TlSnF3 (space group R3c) | r2SCAN | heat of formation: -2.21 eV per atom
BeP2N4 (space group R-3) | r2SCAN+rVV10 | heat of formation: -0.91 eV per atom